Simulation summary

Compound & Symmetry & Case & Method & Remark & Result \\
\hline
ZrCuSi2 & P4/nmm & Ge substituting for Si (8-fold site), 1 in 16 & DFT-PBEsol & - & mean density of states in a window of roughly ±0.4 eV centred on EF 0.344 states/eV per atom \\
Y₃Ti₃Al₂C₂ & P4mm, #99 & neutral Al vacancy defect (Vac_Al) (8-fold site), simulation box of 30 atoms & DFT-r2SCAN & - & mean density of states in a window of roughly ±0.4 eV centred on EF 0.766 states/eV per atom \\
ZrTiSi2 & Pmc21 & - & DFT (LDA) & - & mean density of states in a window of roughly ±0.4 eV centred on EF 0.375 states/eV per atom \\
Cu₄SnN₄ & P4̄3m, #215 & - & rSCAN & - & mean density of states in a window of roughly ±0.4 eV centred on EF 0.713 states/eV per atom \\
Al2Cu & P-3m1 & - & DFT (LDA) & - & mean density of states in a window of roughly ±0.4 eV centred on EF 0.256 states/eV per atom \\
VSe2 & - & Nb substituting for V in a sheet, under +1.5% of biaxial strain in its plane, 25% Nb & DFT-PBE & not the ground state & mean density of states in a window of roughly ±0.4 eV centred on EF 0.534 states/eV per atom; DOS spin polarization near EF 6.52 % \\
SnGeCSi₉ & Cm, #8 & Co atom occupying a Si lattice site (Co_Si) (site 6 of 9), with 3.7% cobalt & DFT-r2SCAN & - & mean density of states in a window of roughly ±0.4 eV centred on EF 0.159 states/eV per atom \\
LiMg₁₄Sn & Amm2, #38 & neutral antisite Li on the Mg sublattice (Li_Mg) (site 7 of 7), simulation box of 32 atoms & DFT-r2SCAN & - & mean density of states in a window of roughly ±0.4 eV centred on EF 0.355 states/eV per atom \\
AlCu & P4/mmm & - & DFT-PBE & - & mean density of states in a window of roughly ±0.4 eV centred on EF 0.323 states/eV per atom \\
fcc Ir & - & - & DFT-PBEsol & - & mean density of states in a window of roughly ±0.4 eV centred on EF 0.989 states/eV per atom \\
Zr₄Al₂CN & P3̄m1, #164 & - & SCAN & - & mean density of states in a window of roughly ±0.4 eV centred on EF 0.351 states/eV per atom \\
Si₇C & P4̄m2, #115 & B atom occupying a C lattice site (B_C), 1-in-4 replacement & DFT-PBEsol & - & mean density of states in a window of roughly ±0.4 eV centred on EF 0.131 states/eV per atom \\
NbSSe & P3̄m1, #164 & P atom occupying a Se lattice site (P_Se), 1-in-8 replacement & optB86b-vdW & - & mean density of states in a window of roughly ±0.4 eV centred on EF 0.696 states/eV per atom \\
TiNbW2Al12 & I4/mmm & neutral Al vacancy (next to 8 Al, 1 Nb, 1 Ti and 2 W), 32-atom cell & DFT-PBEsol & - & mean density of states in a window of roughly ±0.4 eV centred on EF 0.321 states/eV per atom \\
WMoSi4 & P4/mmm & - & DFT-r2SCAN & - & mean density of states in a window of roughly ±0.4 eV centred on EF 0.102 states/eV per atom \\
CuRh & P4/mmm, #123 & - & MS2 & doubtful & mean density of states in a window of roughly ±0.4 eV centred on EF 1.439 states/eV per atom \\
LiCuZr₄S₈ & I4̄m2, #119 & - & DFT-r2SCAN & - & mean density of states in a window of roughly ±0.4 eV centred on EF 0.375 states/eV per atom \\
Sn₂Si₄C₃Ge₃ & P3m1, #156 & - & DFT-PBEsol & - & mean density of states in a window of roughly ±0.4 eV centred on EF 0.119 states/eV per atom \\
TaWMoS₆ & - & Br atom occupying a S lattice site (Br_S) (next to 1 Ta and 2 W) in a sheet, 1-in-30 replacement & DFT-r2SCAN & - & mean density of states in a window of roughly ±0.4 eV centred on EF 0.244 states/eV per atom \\
ScNi₃ & Pm3̄m, #221 & - & DFT (LDA) & - & mean density of states in a window of roughly ±0.4 eV centred on EF 1.003 states/eV per atom; DOS spin polarization near EF -24.69 %; maximum local spin moment 0.185 μB \\
C14 Laves phase ZrRe₂ & - & neutral Re vacancy defect (Vac_Re) (site 2 of 2), simulation box of 36 atoms & rSCAN & - & mean density of states in a window of roughly ±0.4 eV centred on EF 0.859 states/eV per atom \\
ordered Pt₅InAs₀.₅P₀.₅ & Pmmm, #47 & - & DFT-PBE & - & mean density of states in a window of roughly ±0.4 eV centred on EF 0.237 states/eV per atom \\
MoTiSe2Te2 & P3m1 & Bi substituting for Se (next to 3 Ti), 1 in 8 & r2SCAN+D3(BJ) & - & mean density of states in a window of roughly ±0.4 eV centred on EF 0.383 states/eV per atom \\
Ga₂NAs & P3m1, #156 & neutral N vacancy defect (Vac_N), simulation box of 36 atoms & DFT-PBE & - & mean density of states in a window of roughly ±0.4 eV centred on EF 0.164 states/eV per atom \\
CSi3 & P-4m2 & - & vdW-DF-cx & - & mean density of states in a window of roughly ±0.4 eV centred on EF 0.123 states/eV per atom \\
Li2AuGe & F-43m & Ag substituting for Au, 1 in 8 & DFT (LDA) & - & mean density of states in a window of roughly ±0.4 eV centred on EF 0.246 states/eV per atom \\
ordered Hf₀.₅Ti₀.₅Si₀.₅Ge₀.₅ & Pmmm, #47 & - & LDA (VWN) & - & mean density of states in a window of roughly ±0.4 eV centred on EF 0.577 states/eV per atom \\
TaTiCN & P4/mmm, #123 & neutral antisite C on the N sublattice (C_N), simulation box of 32 atoms & DFT-r2SCAN & - & mean density of states in a window of roughly ±0.4 eV centred on EF 0.329 states/eV per atom \\
RuIrPtNiAl₄ & Pmmm, #47 & - & DFT-r2SCAN & - & mean density of states in a window of roughly ±0.4 eV centred on EF 0.296 states/eV per atom \\
Zr₃Pd₄Si₂ & P6̄2m, #189 & - & DFT-PBEsol & - & mean density of states in a window of roughly ±0.4 eV centred on EF 0.580 states/eV per atom \\
LiHf₂Rh₄In & R3̄m, #166 & - & DFT-r2SCAN & - & mean density of states in a window of roughly ±0.4 eV centred on EF 0.245 states/eV per atom \\
ordered TiSi₀.₅Ge₀.₅ & Pmma, #51 & - & TPSS & - & mean density of states in a window of roughly ±0.4 eV centred on EF 0.646 states/eV per atom \\